r²SCAN molecular dynamics predicts that the recoil ejection of SiBr from the surface of Si(100)(2×1) with H–Si–Si–H dimers after replacement of H by Br to a coverage of 0.8 × 10¹⁴ atoms/cm² (kick along the outward normal to the group SiBr as a whole, which has 3 Si-Si bonds to the surface and whose Si lies 2.08 Å below the highest atom, 1.18 nm² cell at 0 K, one trajectory after a recoil of 19.06 eV, the departing fragment being the kicked atoms with any ligands that hung on them, less any that have broken away) has an upward displacement of the departing fragment at t = 9.02 fs of 0.52 angstrom, an upward displacement of the departing fragment at t = 18.4 fs of 1.04 angstrom, an upward displacement of the departing fragment at t = 28.01 fs of 1.53 angstrom, an upward displacement of the departing fragment at t = 37.96 fs of 2.01 angstrom, an upward displacement of the departing fragment at t = 50 fs of 2.57 angstrom and an upward displacement of the departing fragment at t = 60.77 fs of 3.04 angstrom.
r²SCAN molecular dynamics gives the recoil ejection of InBr from the surface of OH-bearing amorphous InGaZnO4 in reconstructed form, with OH exchanged for Br at 6.9 per nm² (kick along the outward normal to the group InBr as a whole, which has 3 In-O and 2 In-Br bonds to the surface and whose In lies 1.83 Å below the highest atom, 1.16 nm² cell at 0 K, one trajectory after a recoil of 8.896 eV, the departing fragment being the kicked atoms with any ligands that hung on them, less any that have broken away) (remark: a learned potential made the glass) an upward displacement of the departing fragment at t = 197.04 fs of 3.52 angstrom, an upward displacement of the departing fragment at t = 248.04 fs of 4.03 angstrom, an upward displacement of the departing fragment at t = 305.03 fs of 4.52 angstrom, an upward displacement of the departing fragment at t = 374.03 fs of 5.02 angstrom and an upward displacement of the departing fragment at t = 437.03 fs of 5.52 angstrom.